Calculated properties

PBEsol predicts that the neutral point defect v_Al in tetragonal Ag7Al (P4/mmm) (32-atom simulation cell) has a DOS within ~0.4 eV of E_F of 0.291 states/eV per atom.
HSE06 predicts that the neutral point defect v_W in rhombohedral WMo7 (R-3m) (32-atom simulation cell) (remark: doubtful) has a DOS within ~0.4 eV of E_F of 0.453 states/eV per atom.
HSEsol predicts that Y8GeP3Te4 (R-3m) has a DOS within ~0.4 eV of E_F of 0.278 states/eV per atom.
revTPSS gives cubic TaRu3 (Pm-3m) a DOS within ~0.4 eV of E_F of 1.111 states/eV per atom.
r²SCAN predicts that trigonal Sr6RhGa2 (P31m) has a DOS within ~0.4 eV of E_F of 0.680 states/eV per atom.
HSE06 gives orthorhombic Sr4AuZn3 (Pmm2) a DOS within ~0.4 eV of E_F of 0.665 states/eV per atom.
HSE06 gives the point defect Zr_Al in C16 Al2Cu (3.12% Zr-doped) a DOS within ~0.4 eV of E_F of 0.232 states/eV per atom.
rVV10 gives Ga substituting for Sn in TaSnS3Se (P3m1) (1 in 4) a DOS within ~0.4 eV of E_F of 0.402 states/eV per atom.